Crystal  Case  Method  Remark  Result
Si(111) with one H bonded to every outermost Si atom  etch step (*Si)SiF3 + HF(g) + H2O(g) → *SiH + H2O(g) + SiF4(g) (HF breaking the last Si-Si back bond, with H2O as the proton's relay; once the site has reacted with 2 HF), 1.15 nm² surface cell  HSE06-D3(BJ)//r2SCAN+rVV10 with a ωB97M-V cluster correction  r2SCAN+rVV10 missed its lab check on barriers; a lower path may exist  activation energy from the adsorbed state 1.31 eV; transition-state energy relative to the separated reactants 0.60 eV; barrier for the reverse step, starting from the adsorbed products 2.13 eV; overall barrier height with desorption, max(E_j − E_i) for state j after state i 1.31 eV
a-SiO2 with a surface OH coverage of 4.1 per nm²  reaction OH* + Hacac → acac* + H2O (Hacac = acetylacetone (enol)), 1.45 nm² supercell  optB88-vdW//r2SCAN+rVV10  r2SCAN+rVV10 missed its lab check on barriers; a higher saddle may lie on the way; one patch of a glass that a learned potential made; the slab has a lower form  activation barrier from the adsorbed state 1.50 eV; transition-state energy relative to the separated reactants 0.18 eV
a-HfO2 with a surface OH coverage of 6.7 per nm²  reaction O-H* + HfCp(OMe)3 → O-Hf(OMe)3* + CpH (HfCp(OMe)3 = (cyclopentadienyl)trimethoxohafnium), 1.19 nm² supercell  rev-vdW-DF2//r2SCAN+rVV10  r2SCAN+rVV10 missed its lab check on barriers; one patch of a glass that a learned potential made  activation barrier from the adsorbed state 1.01 eV; transition-state energy relative to the separated reactants -1.28 eV
hydroxylated wurtzite ZnO(0001) with 5.6 bridging OH/nm²  reaction O-H* + Sn(tBu)(NMe2)3 → O-Sn(tBu)(NMe2)2* + HNMe2 (first ligand exchange), 1.08 nm² surface cell  rev-vdW-DF2//r2SCAN+rVV10  r2SCAN+rVV10 missed its lab check on barriers; the polar slab has an unscreened field  activation energy from the adsorbed state 0.11 eV; transition-state energy relative to the separated reactants -1.42 eV; ΔE‡_rev (adsorbed products) 0.63 eV; overall kinetic barrier for reaction and desorption (largest cumulative climb between any state and a later one) 0.42 eV
bare Ir(111)  reaction WF5* → WF4* + F* (further dissociation; following WF6 → WF5* + F*; the grafted W is bonded to three Ir of the surface), 1.02 nm² cell  RPBE//r2SCAN+rVV10  not checked against measurements  activation energy from the start of the reaction path 0.07 eV; reverse barrier height E_b,rev 0.11 eV
H-terminated Si(001)-(2×1) except at the reaction site  reaction Si2H6(g) → SiH3* + SiH3* (dissociative adsorption; SiH3 goes to the Si atom and SiH3 to the Ge atom) at the two atoms of one dimer (bare Si and bare Ge), 2.36 nm² surface cell  r2SCAN+rVV10  this method missed its lab check on barriers  activation energy from the adsorbed state 0.66 eV; transition-state energy relative to the separated reactants 0.14 eV; reverse barrier height E_b,rev 2.55 eV; energetic span δE, max(E_j − E_i) with state j after state i 0.66 eV
amorphous Al2O3 with a surface F density of 7.2 nm⁻²  reaction F* + MoOCl4 → Cl* + MoOFCl3, 1.11 nm² supercell  r2SCAN+rVV10  this method missed its lab check on barriers; a lower path may exist; includes a rearrangement of the surface; one patch of a glass that a learned potential made; the slab has a lower form  activation barrier from the adsorbed state 0.96 eV
hydroxylated m-ZrO2(-111) with 4.5 × 10¹⁴ bridging OH/cm²  reaction O-H* + HfI4 → O-HfI3* + HI, 1.33 nm² supercell  optB88-vdW//r2SCAN+rVV10  r2SCAN+rVV10 missed its lab check on barriers; a lower path may exist; includes a rearrangement of the surface; other bonds change too  activation barrier from the adsorbed state 1.11 eV
bare copper(111)  reaction toluidine → C7H8N* + H* (by C-H scission; toluidine = p-toluidine), 0.88 nm² supercell  optB88-vdW//r2SCAN+rVV10  r2SCAN+rVV10 missed its lab check on barriers  activation barrier from the adsorbed state 1.58 eV; transition-state energy relative to the separated reactants 0.48 eV
bare TiN(100) surface  reaction [C4H9S]* + W(CO)6 → [C4H9S]W(CO)5* + CO at a full inhibitor layer of butanethiol (bound by BuSH → C4H9S* + ½ H2; 5.6 per nm²), less one molecule per cell,, 1.78 nm² supercell  rev-vdW-DF2//r2SCAN+rVV10  not checked against measurements; a higher saddle may lie on the way; a structure isn't fully relaxed; an unconfirmed saddle; the reference layer relaxed to a lower form  activation barrier from the adsorbed state 3.25 eV
bare molybdenum(110)  reaction C2F3O* → CF3* + CO* at a full inhibitor layer of CF3COOH (bound by CF3COOH → C2OF3* + O* + ½ H2; 3.9 per nm²), 1.54 nm² supercell  RPBE//r2SCAN+rVV10  r2SCAN+rVV10 missed its lab check on layers' densities and losses  barrier height 1.87 eV
β-Si3N4 (0001) surface with NH2 and NH densities of 6.0 and 6.0 nm⁻², respectively  reaction N-H* + SiH2Cl2 → N-SiH2Cl* + HCl (first ligand exchange), 1.50 nm² surface cell  r2SCAN+rVV10  this method missed its lab check on barriers; the saddle may be that of another motion  activation energy from the adsorbed state 0.35 eV; transition-state energy relative to the separated reactants -0.20 eV; ΔE‡_rev (adsorbed products) 0.46 eV; overall kinetic barrier for reaction and desorption (largest cumulative climb between any state and a later one) 0.72 eV